Crystal & Space group & Case & Method & Remark & Em (3D diffusion, without ZPE) [eV] & Energy barrier to diffusion in 3D with zero-point vibrational energy from r2SCAN [eV] \\
\hline
ZrSi2 & Cmcm, orthorhombic & diffusion of interstitial helium & PBEsol on rescaled r2SCAN geometries & not checked against measurements; reaching this path from the most stable site may cost more & 1.95 & 1.93 \\